Calculated properties

Within r2SCAN+rVV10 + transition-state theory with a kT/h prefactor, DB_As (back bonds to two Ga and one In) near the interface of Al2O3 with (110)-oriented In0.5Ga0.5As (1.0 Å into the In0.5Ga0.5As from interface 1, the upper (110) face of In0.5Ga0.5As against Al2O3, total charge 0, reaction: among the atoms of As• + HCl, a step that breaks As-Ga, Al-O, Al-O, Al-O, Al-Cl and O-H and forms As-Cl, Ga-O, Al-O, Al-H, O-Al, Al-O and Al-H) (remark: one path at one site in one model; a more direct path may be much lower; may include a change elsewhere in the stack; the reactants have a lower arrangement; not checked against measurements) is found to have a log10 of the zero-point-energy-corrected forward reaction frequency in Hz (s⁻¹) at 125 °C of -11.5 and a log10 of the zero-point-energy-corrected forward reaction frequency in Hz (s⁻¹) at 400 °C of -1.3. The recoil ejection of OSiF2(OH) from the surface of α-cristobalite SiO2(101) with 4.9 F per nm², then modified (added HF: 3.7 per nm²) (kick along the outward normal to the group OSiF2(OH) as a whole, which has 1 O-Si bond to the surface and whose O lies 2.60 Å below the highest atom, 1.63 nm² cell at 0 K, one trajectory after a recoil of 12.48 eV) was studied in r2SCAN molecular dynamics, where its normal component of the OSiF2(OH) kinetic energy after 11.8 fs equals 10.65 eV, its normal component of the OSiF2(OH) kinetic energy after 22.3 fs equals 8.35 eV, its normal component of the OSiF2(OH) kinetic energy after 36.19 fs equals 5.60 eV, its normal component of the OSiF2(OH) kinetic energy after 53.39 fs equals 2.94 eV, its normal component of the OSiF2(OH) kinetic energy after 80.6 fs equals 1.13 eV and its normal component of the OSiF2(OH) kinetic energy after 116.47 fs equals 0.96 eV. An In atom (bonded to 6 O; 3.71 Å from the defect) at interstitial H (charge -1; as H on metal; nearest metals Zn at 1.7 Å, In at 1.9 Å, Zn at 2.9 Å, Zn at 3.3 Å and Zn at 3.4 Å) in amorphous In-Zn oxide (In:Zn = 1:1) was studied in r2SCAN (remark: such values missed their lab check, which had only other elements; a learned potential made the glass; usually not the lowest form at this charge; includes a lasting rearrangement of the glass), where its ¹¹⁵In quadrupolar coupling constant C_Q equals 72 MHz and its quadrupolar asymmetry equals 0.65. Diffusion of interstitial Br in MoN in No. 62 (at rest Br takes a site of N and pushes that atom out, in the slowest direction, along [001]) was studied in r2SCAN+rVV10 + harmonic transition-state theory on rescaled r2SCAN geometries and vibrations (remark: not checked against measurements; the small cell strains the interstitial, raising its energy; the small cell strains the saddle, raising its energy; the barrier along one axis is at rougher settings; one hop wasn't confirmed by a DFT saddle, so a barrier may be higher; a lower path may have been missed; most of the impurity would be trapped at vacancies, so a measured diffusivity would be lower), where its common logarithm of the diffusion constant in m² s⁻¹ at 100 °C equals -74.8, its common logarithm of the diffusion constant in m² s⁻¹ at 400 °C equals -44.4, its common logarithm of the diffusion constant in m² s⁻¹ at 800 °C equals -30.4, its diffusion activation energy Q (from the slope of the Arrhenius plot at 400 °C) equals 5.03 eV and its base-10 logarithm of the Arrhenius prefactor for diffusion in m²/s at 400 °C equals -6.8. Within r2SCAN-D4/SMD//B3LYP-D4 with no outer waters, the aqueous conversion of [Pt(SO4)(OH)(H2O)2]⁻ (square planar, singlet, ligand bound by 1 sulfuryl O) to [Pt(SO4)(OH)(H2O)]⁻ (square planar, singlet, ligand bound by 2 sulfuryl O) (balanced by liquid water; ligand, in any protonation state: sulfate) (remark: not checked against measurements) is found to have a ΔG°(25 °C) of 9.6 kJ/mol. a vacancy on an O site with F incorporated, near the interface of SiO2 on Si(001) (structure model 3) (0.4 Å into the amorphous SiO2 from interface 1) was studied in r2SCAN (remark: one site in one model; the passivant doesn't stay bonded at the defect; its rebonding leaves an atom further out short of a bond; its depth differs with its charge; not checked against measurements), where its E_b(F) at constant q = 0 (vs. free F atom, E_b > 0 means bound) equals 4.75 eV, its BE relative to gas-phase atomic F (E_F = (E_C + E_V)/2 of Si, positive = favorable binding) equals 4.75 eV and its binding energy E_b with respect to a free F atom (E_F at the Si CBM, E_b > 0 if bound) equals 4.75 eV. An O atom (bonded to 3 Al at 1.78 to 1.85 Å; 5.7 Å from the defect's centre; 2.4 Å into the amorphous Al2O3 from the interface) at interstitial O (charge -2; 0.3 Å into the amorphous Al2O3 from the interface) in a stack of Al2O3 on InGaZn4O7 (both amorphous) was studied in HSE06 ΔSCF (remark: atoms' shifts narrowly missed their lab check; one small model of the interface; includes a wider rearrangement of the stack; atoms move off their sites), where its O 1s BE shift vs. the same atom without the defect equals -0.39 eV. Within r2SCAN on r2SCAN+rVV10 geometries, a C atom (in CH3; bonded to 3 H, and to 3 W of the surface) of the adsorbed product of the step AlMe3 → AlMe2* + Me* on W(110), with half a layer of O in threefold hollows (2×1) (coverage 0.88 per nm²) (remark: the product may have lower forms) is found to have a net Bader charge of the carbon atom in the ground state of -0.56 e, a Bader atomic charge q(C) in the core-hole final state, hole charge counted of -1.27 e and a core-hole-induced increase in the adsorbate's Bader electron count (overestimates CT) of 0.52. SiH4 adsorbed on Si-terminated NbSi2(10-12) precovered with 16.9 Nb per nm² (1.53 nm² cell) was studied in optB88-vdW//rev-vdW-DF2 (remark: the same calculation in rev-vdW-DF2 missed its lab check on clean surfaces; the surface itself rearranges; the layer rearranges into a lower form than its reference; an adsorbed state may be short-lived; it may split as it lands; the layer is metastable), where its E_ads (negative if bound) equals -2.19 eV. Within r2SCAN, N_O in periclase (MgO) (net spin 0 μB at charge +3 and 1 μB at charge +2) (remark: it has rearranged away from the named sites; the spin is unsure; one charge is never the lowest (negative U); one charge would lose its carrier to a band; such energies were too low in their lab check) is found to have a vertical optical emission energy, conduction band to defect, charge +3 before capture of 1.83 eV and a vertical photoionisation energy for hole release from charge state +3 of 3.86 eV. The band of the C-H stretch of CH3 bonded to N (mixed with the antisymmetric C-H stretch of CH3 bonded to N; the higher in wavenumber of 2 such; 2 modes per cell) at the reacting site after the step SiMe3(NMe2) → SiMe3* + NMe2* on clean Al(111) (1.1 nm² cell) was studied in rev-vdW-DF2 (remark: not checked against measurements; the product may have lower forms), where its integrated IR absorption intensity per cell, polarised along the surface normal equals 34 km/mol. Within r2SCAN + one-dimensional multiphonon theory with HSE06 coupling, C_O in hexagonal La2O3 (net spin 1 μB at charge +1 and 2 μB at charge 0, in a metastable form at charge 0) (remark: one charge is never the lowest (negative U); from an extrapolated curve; such values missed their lab check badly, and real capture can be far faster) is found to have a direct multiphonon-emission cross section for conduction-band electron capture at 300 K, q = +1 of 1.3e-14 cm². the isolated THF adduct NbCl5(thf) with one Cl atom split off to give NbCl4(thf) (thf: tetrahydrofuran) was studied in r2SCAN-D4//ωB97X-D3(BJ) (remark: not checked against measurements), where its energy required to break the bond at T = 0 K equals 3.13 eV. Within RPBE ΔSCF on r2SCAN+rVV10 geometries, a Cl atom (bonded to Si, and to Ir of the surface) of intact adsorbed SiH3Cl on Ir(111) surface with a 1/4 ML (2×2) oxygen overlayer in fcc hollow sites (coverage 0.98 per nm²) (remark: its lab check passed, but had no case like this; at best metastable, as a reacted form is lower) is found to have a Cl 2p3/2 core-level binding energy relative to E_F (calibrated against one experimental peak) of 199.65 eV. Ce_Ga in cubic GaP was studied in DD-RSH-CAM (remark: not checked against measurements), where its maximum stable charge state equals 1 e and its minimum stable charge q_min equals 0.00 e. Within transition-state theory with Eckart tunneling on r2SCAN-D4//ωB97X-D3(BJ), the insertion reaction SiH2Cl2 + GeH2 → GeH3SiHCl2 in the gas phase (remark: the same calculation in ωB97M-V missed its lab check on rates; a lower saddle may exist; overstated, as the saddle lies below the reactants; may be far slower at low pressure) is found to have a log10 k at 100 °C (high-pressure limit, k in cm³ molecule⁻¹ s⁻¹) of -9.5, a log10 k at 200 °C (high-pressure limit, k in cm³ molecule⁻¹ s⁻¹) of -9.7, a log10 k at 300 °C (high-pressure limit, k in cm³ molecule⁻¹ s⁻¹) of -10.2 and a log10 k at 400 °C (high-pressure limit, k in cm³ molecule⁻¹ s⁻¹) of -10.6. Mn_5/ML-MoSe2 (ML = monolayer) (unreacted with the surface) was studied in PBEsol (remark: the same calculation in r2SCAN+rVV10 missed its lab check; rests on an intact structure that is metastable against reacting with the surface; its magnetic state differs between methods), where its relative energy of the upright or heaped isomer with respect to the flat-lying isomer equals -1.07 eV. Within PBEsol, the step along [1-11] on the (110) surface of WSi2 (C11b structure, unreconstructed, one layer high, from the vicinal (4 3 -1) surface with terraces 13.7 Å wide, second lowest-energy edge termination in PBEsol at midway chemical potentials, whose least coordinated atom is Si with 5 neighbours, with 1 more Si atom per period than the crystal and its terraces would have, mean over the Si atoms with 8 neighbours within 3.13 Å) is found to have a displacement u_⊥ from the bulk lattice site (normal to the vicinal plane, positive outwards) of 0.01 angstrom and an average relative bond-length change Δd/d_bulk of 0.1 %. Within r2SCAN, Cl diffusion along the Σ7 (321)[-111] symmetric tilt grain boundary in bcc Mo (remark: this method missed its lab check) is found to have an energy of the segregated solute minus that at its most stable site in bulk Mo of -2.20 eV. Within PBEsol on HSE06 geometries, Mg_Al–v_N in wurtzite AlN in No. 186 (charge +1, spin 1/2, about Cs symmetry, nucleus: N with 4 Al at 1.85 to 1.91 Å, 1.85 Å from the atom with the most spin, mean of 2 alike) is found to have an a_iso(¹⁴N) of 5.00 MHz, a nitrogen-14 anisotropic hyperfine parameter (A∥ − a)/2 of 1.65 MHz, a quadrupolar coupling constant C_Q for nitrogen-14 of 0.44 MHz and a net spin within the atom's Voronoi cell of 0.032 electrons. Al_Hf–Sn_Hf in m-HfO2 (charge 0, spin 1/2, about C1 symmetry, nucleus: Al with 6 O at 1.85 to 2.11 Å, part of the defect, 2.11 Å from the atom with the most spin) was studied in r2SCAN on HSE06 geometries (remark: a lower, rearranged state exists), where its quadrupole coupling constant C_Q(²⁷Al) equals 5.79 MHz and its net spin within the atom's Voronoi cell equals -0.008 electrons. polar orthorhombic (Pca21) Hf0.5Zr0.5O2 with Y on 3.12% of the cation sites and F on 1.56% of the anion sites (stress-free, one quasi-random Zr16Hf15YO63F cell) was studied in r2SCAN+rVV10, where its effective CN of O equals 3.4, its average length of bonds to O equals 2.140 angstrom, its effective CN of F equals 3.0 and its average length of bonds to F equals 2.209 angstrom. An N atom (in C2H6N; bonded to 2 C, and to Ga of the surface) of reacted SiH(NMe2)3 (split into C4H13N2Si (on Ga and N) and C2H6N (on Ga)) on clean GaN(10-10) surface (coverage 1.01 per nm²) was studied in r2SCAN+rVV10 (remark: other products may be lower), where its d_N-C equals 1.45 angstrom, its r(N_ads–Ga_surf) equals 1.88 angstrom and its Δz above the uppermost heavy atom of the adsorbate-free surface equals 1.9 angstrom. Within r2SCAN, a Ga atom (bonded to 5 O; 3.58 Å from the defect) at interstitial H (charge +1; as a hydroxyl; nearest metals Zn at 2.4 Å, Ga at 2.6 Å, In at 2.7 Å, Ga at 2.9 Å and Ga at 3.3 Å) in amorphous In-Ga-Zn oxide (In:Ga:Zn = 1:4:1) (remark: such values missed their lab check; a learned potential made the glass; the sign means little, as η is near 1) is found to have a ⁷¹Ga NMR quadrupolar coupling parameter C_Q of -18.6 MHz and a quadrupolar asymmetry of 0.97.